Computed values

crystal  space group  case  theory  remark  result
non-crystalline In-Zn oxide of metal composition In:Zn = 1:5  -  O atom (of a hydroxyl; neighbours Zn at 2.07 Å (which has 4 O), Zn at 2.10 Å (4 O), In at 2.20 Å (5 O); H at 0.982 Å; 0.98 Å from the defect) at interstitial H (charge -1; as a hydroxyl; nearest metals Zn at 2.3 Å, Zn at 2.3 Å, Zn at 2.6 Å, In at 2.6 Å and In at 2.6 Å)  HSE06 ΔSCF on r²SCAN geometries  a learned potential made the glass; metals trap two of the electrons, and in HSE06 such forms are almost never as stable as charge +1; without the cell's charged background, about 0.2 eV higher per unit of positive charge  O 1s core-level binding energy shift relative to the O average in the defect-free film 1.94 eV
chd(ads) → cyclo[CH2CHCHCHCHCH](ads) + H(ads) on CO-precovered Ru(0001) (7.9 CO per nm²)  -  1.02 nm² cell, chd: 1,3-cyclohexadiene  harmonic transition-state theory on r²SCAN+rVV10//rev-vdW-DF2  the same calculation in rev-vdW-DF2 missed its lab check on clean surfaces' barriers; may be too fast, as any rise to the separated fragments isn't counted  log₁₀ of the forward rate constant k_f (s⁻¹) at 200 °C 13.0; log₁₀ of the forward rate constant k_f (s⁻¹) at 300 °C 13.1; log₁₀ of the forward rate constant k_f (s⁻¹) at 400 °C 13.1
Zr diffusion in bulk bcc Mo  -  -  DFT-PBEsol  the same calculation in r2SCAN missed its lab check  diffusion activation energy Q, including any defect formation 4.17 eV
PtAl2 (platinum dialuminide)  #225  fluorite phase, compressive loading parallel to [110], uniaxial stress condition  DFT-r2SCAN  -  true compressive stress at 0.8% compression 0.96 GPa; true compressive stress at 2% compression 2.21 GPa; true compressive stress at 4% compression 3.38 GPa; true compressive stress at 5% compression 3.64 GPa
ZnTe (F-43m) with 6.25% of the Te atoms replaced by P (1.1×10²¹ cm⁻³)  -  periodic doping, neutral charge state, lattice vectors held at pristine r2SCAN+rVV10 values, SOC off  HSE06 on r²SCAN geometries  not checked against measurements  Fermi level position below the valence band maximum 0.250 eV; conduction band minimum relative to the Fermi level 2.444 eV
gas-phase reaction Mo(cyclo[CH2CHCHCHCHCHCH])(CO)2 + Si(NH2)(OSiH3)3 → MoH(NHSi(OSiH3)3)(cyclo[CH2CHCHCHCHCHCH])(CO)2  -  second reactant: a molecular model of an amino group on oxide; surface modeled: silicon oxynitride  transition-state theory with Eckart tunneling on PW6B95-D3(BJ)//ωB97X-D3(BJ)  not checked against measurements  log₁₀ of the rate coefficient in cm³ molecule⁻¹ s⁻¹ at 100 °C in the high-pressure limit -19.0; log₁₀ of the rate coefficient in cm³ molecule⁻¹ s⁻¹ at 200 °C in the high-pressure limit -18.7; log₁₀ of the rate coefficient in cm³ molecule⁻¹ s⁻¹ at 300 °C in the high-pressure limit -18.5; log₁₀ of the rate coefficient in cm³ molecule⁻¹ s⁻¹ at 400 °C in the high-pressure limit -18.3
a-HfO2 between two TaN(001) contacts (4.8 extra O/nm²)  -  N atom (bonded to 5 Ta at 2.02 to 2.32 Å; 2.3 Å from the defect's centre; 1.4 Å into the electrode from the electrode's outer plane) at interstitial O (3.2 Å into the electrode from the electrode's outer plane) in a stack  LAK ΔSCF on r²SCAN geometries  atoms' shifts narrowly missed their lab check; one small model of the interface; the stack has a lower, rebuilt form; includes a wider rearrangement of the stack  N 1s core-level shift relative to the same atom in the defect-free structure -1.22 eV
thermal ALD of HfSi on Si-terminated HfSi(210) (axes b < c < a) from HfCpCl3, then SiH4, then H2  -  doses: 10 Pa for 2 s then 100 Pa for 10 s then 100 Pa for 10 s, with 5 s purges  a mean-field microkinetic model on optB88-vdW//rev-vdW-DF2 (worse than guessing on published processes)  this model missed its lab check; the model has no sink for the precursor's carbon, so any that stays limits growth; self-limited growth, off the film's composition, with solid SiC favoured  net per-cycle Hf growth at 400 °C 0.27 atoms/nm²; net per-cycle Si growth at 400 °C 0.51 atoms/nm²